Calculated properties

Compound; Space group; System; Method; Remark; Result
a-InGaZnO (In:Ga:Zn = 10:1:1); -; In atom (bonded to 5 O at 2.10 to 2.28 Å), quenched structure 5, no defects; r2SCAN meta-GGA; "such values missed their lab check, which had only other elements; a learned potential made the glass"; "¹¹⁵In quadrupole coupling C_Q (eQV_zz/h) 213 MHz; quadrupolar asymmetry 0.65"
perovskite BaZrO3 with 1 Sc for Zr and 1 Nb for Zr in 8 formula units; -; lowest arrangement found, stress-free, space group C2/m, pseudocubic axes a ≤ b ≤ c, single domain at 0 K and fixed strain; r2SCAN+rVV10 with PBEsol's Born charges and ε∞; "not checked against measurements; its symmetry isn't settled"; "b-axis relative permittivity between −1 and +1 MV/cm 64.7; induced polarization ΔP along b at E = 1 MV/cm 5.64 μC/cm2; stored energy density ∫E dP from 0 to 1 MV/cm along b 2.74 J/cm³"
transition state of the gas-phase protolysis MoH2(EtCp)2 + CH3OH → MoH(CH3O)(EtCp)2 + H2; -; singlet-state reaction; ωB97X-D3(BJ); -; "H···H distance (forming bond) 0.93 Å; Mayer BO (H-H, forming) 0.62"
In-Ga-O in the amorphous phase (In:Ga at. ratio 1:2); -; O atom (bonded to 3 Ga at 1.84 to 1.91 Å), quenched structure 5, no defects; r2SCAN meta-GGA; "such values missed their lab check; a learned potential made the glass"; "nuclear quadrupole coupling constant C_Q of ¹⁷O 6.19 MHz; quadrupolar asymmetry 0.27"
zinc-blende gallium antimonide; F-43m, No. 216; Sb vacancy, charge -1, atom: Sb with 4 Ga at 2.64 to 2.70 Å, 4.3 Å from the defect; r2SCAN meta-GGA; metastable, as the same atoms form a lower defect; "net Bader charge on Sb in the ground state -0.33 e; Sb Bader charge variation ΔQ with respect to the perfect lattice -0.02 e"
decomposition of surface-bound HCOOH to surface-bound CHOH and O on Mo(321) with 9.0 coadsorbed CO per nm²; -; supercell area of 1.11 nm²; r2SCAN+rVV10//rev-vdW-DF2; "the same calculation in rev-vdW-DF2 missed its lab check on clean surfaces' barriers; the surface itself rearranges; the layer has a lower arrangement that the search missed; the barrier may be too high, as the path starts above the reactants' lowest state; the layer rearranges into a higher form than its reference, and a lower one may exist; the search may have missed a lower arrangement of the layer"; barrier height from the adsorbed reactant to the transition state 0.72 eV
pristine α-Al2O3(1-102); -; "etch step *OH + *OH → *O + H2O(g) (H2O forming from OH and a neighbouring OH; once the site has reacted with 2 HCl), cell area 1.22 nm²"; r2SCAN+rVV10; "not checked against measurements; a better way to the gas may need less"; desorption energy of the gas-phase product 2.58 eV
reactant-side complex (gas-phase ligand exchange, TaH2F3 + SiH4 → TaH3F2 + SiH3F); -; spin singlet; PBE0-D3(BJ)//ωB97X-D3(BJ); not checked against measurements; relative enthalpy at 298 K (vs. separated reactants) -36.5 kJ/mol
1.5×10²¹ cm⁻³ Tl-doped Si3Ge (P-4m2 host, Ge-site dopant fraction 12.5%); -; chemically ordered alloy, periodic neutral impurities, r2SCAN lattice of the undoped host, spin-orbit coupling neglected; TASK on r2SCAN geometries; not checked against measurements; "Bloch spectral weight of the unfolded band at the Fermi level EF 63 %; site-projected band weight on Tl (Fermi surface) 14 %; site-projected band weight at the Fermi surface (replaced atom, before doping) 4.3 %"
gas-phase reaction WO(NH2)2Cl2 + NH3 → WO(NH2)3Cl + HCl; -; -; ωB97M-V//ωB97X-D3(BJ); this method missed its lab check on transition metals' reaction enthalpies; "molar reaction enthalpy ΔrH at T = 298 K 24.1 kJ/mol; Gibbs free energy of the products relative to the reactants at 100 °C and 1 bar 29.2 kJ/mol; Gibbs free energy of the products relative to the reactants at 200 °C and 1 bar 30.0 kJ/mol; Gibbs free energy of the products relative to the reactants at 300 °C and 1 bar 30.6 kJ/mol; Gibbs free energy of the products relative to the reactants at 400 °C and 1 bar 30.9 kJ/mol"
thermal ALD of Rh on Rh(111) from [RhCl(CO)2]2, then NH3; -; doses: 10 Pa for 2 s then 100 Pa for 10 s, with 5 s purges; a mean-field microkinetic model on RPBE//rev-vdW-DF2 (worse than guessing on published processes); "this model missed its lab check; depends on steps whose barriers are unknown; the model has no sink for the precursor's carbon, so any that stays limits growth; unlimited, CVD-like growth from an endless supply of gas"; "net Rh deposition per ALD cycle at 200 °C 6.5 atoms/nm²; net Rh deposition per ALD cycle at 300 °C 540 atoms/nm²"
2H-molybdenum disulphide; P63/mmc, No. 194; Cl–N complex (Cl_S–N_S), 2H polytype, at the measured lattice, charge -1, Cs symmetry, local vibrational mode: the 2nd highest of 4; HSE06 hybrid DFT; -; harmonic frequency ω 578 cm-1